formula	system	functional	remark	result
P21/c ZrO2 with N substituting on 6.25% of anion sites, charge-balanced by O vacancies at 3.12% site concentration	no applied stress or strain, modeled with a Zr32O58N4 cell	r²SCAN	-	mean strain-clamped static permittivity, electronic plus ionic 20.1; minimum principal value of the static relative permittivity tensor at fixed strain 17.6; intermediate principal clamped static permittivity ε^S 20.9; highest principal static k value at fixed strain 21.8
tellurium-doped Hf0.5Zr0.5O2 in the polar Pca2_1 phase, Te on 3.12% of cation sites	cell and ions relaxed to zero stress, single Zr16Hf15TeO64 SQS cell	r2SCAN+rVV10	-	mean strain-clamped static permittivity, electronic plus ionic 23.7; εaa(0) at fixed strain, a being the long axis 21.4; κ along b (static, fixed strain) 25.6; κ along the polar axis c (static, fixed strain) 24.0
P21/c monoclinic phase of HfO2 with Cr dopants at 12.5% of cation sites and charge-neutralizing O vacancies at 3.12% of sites	cell and ions relaxed to zero stress, single Hf28Cr4O62 SQS cell	HSE06	-	mean strain-clamped static permittivity, electronic plus ionic 16.3; minimum principal value of the static relative permittivity tensor at fixed strain 14.1; intermediate principal clamped static permittivity ε^S 16.8; highest principal static k value at fixed strain 17.9
tungsten-doped TiO2 (anatase) with titanium vacancies (Ti sites per 8 f.u.: 2 substituted, 1 empty)	lowest-energy config. found, stress = 0, SG P2, ideal anatase axes, a ≤ b, single domain, const. strain, T = 0 K	LDA	the same calculation in r2SCAN+rVV10 missed its lab check	mean static relative permittivity 40.7; a-axis static dielectric constant 51.5; b-axis static k value 51.5; total (ionic + electronic) dielectric constant in the c direction 19.1
anatase TiO2 co-doped with 1 Nd and 1 Ta on Ti sites per 8 formula units	lowest-energy config. found, stress = 0, SG P1, ideal anatase axes, a ≤ b, single domain, const. strain, T = 0 K	LDA	the same calculation in r2SCAN+rVV10 missed its lab check; the cell is polar, so this may be a frozen ferroelectric's response	mean static relative permittivity 45.3; a-axis static dielectric constant 41.2; b-axis static k value 71.4; total (ionic + electronic) dielectric constant in the c direction 23.2
polar orthorhombic (Pca21) HfO2 with B on 12.5% of the cation sites and compensating vacancies on 3.12% of the O sites	stress-free, one quasi-random Hf28B4O62 cell	r²SCAN	-	mean strain-clamped static permittivity, electronic plus ionic 20.5; εaa(0) at fixed strain, a being the long axis 17.5; κ along b (static, fixed strain) 21.0; κ along the polar axis c (static, fixed strain) 22.9
RP Sr3Hf2O7	(001)-oriented single-domain C2/c film, misfit strain um = -2%, parent RP axes ordered a ≤ b, 0 K, fixed-strain boundary conditions	r2SCAN+rVV10 with PBEsol's Born charges and ε∞	not checked against measurements	mean static relative permittivity 25.2; through-thickness static relative permittivity 16.5; a-axis static dielectric constant 29.5; b-axis static k value 29.5; total (ionic + electronic) dielectric constant in the c direction 16.5
anatase TiO2 co-doped with 1 Al and 1 V on Ti sites per 16 formula units	lowest-energy config. found, stress = 0, SG P1, ideal anatase axes, a ≤ b, single domain, const. strain, T = 0 K	r2SCAN+rVV10 with PBEsol's Born charges and ε∞	this method missed its lab check; the cell is polar, so this may be a frozen ferroelectric's response	mean static relative permittivity 42.9; a-axis static dielectric constant 50.3; b-axis static k value 48.9; total (ionic + electronic) dielectric constant in the c direction 29.6